Simulation summary

Q: What does HSE06 give for AgSbSeS2 in Cm, #8 (remark: doubtful: it includes the strain energy of another functional's geometry)?
A: The energy of mixing from AgSbSe3 and AgSbS3 in the C2/m structure is 4.493 meV/atom.